| crystal | case | method | remark | bond length Ir-H [Å] | shortest bond length Ir-Ir [Å] | longest bond length Ir-Ir [Å] | bond length Ir-C (to the adsorbate) [Å] |
|---|---|---|---|---|---|---|---|
| pristine iridium (111) substrate | surface Ir atom (bonded to H and 9 Ir, and to C of the adsorbate; 0.1 Å above the adsorbate-free surface's top heavy atom) beside reacted dicobalt hexacarbonyl tert-butylacetylene (split into C10H9Co2O4 (on Ir), 2 × CO (on Ir) and H (on Ir)), surface concentration Γ = 0.63 nm⁻² | r²SCAN+rVV10 | other products may be lower | 1.86 | 2.72 | 2.79 | 2.04 |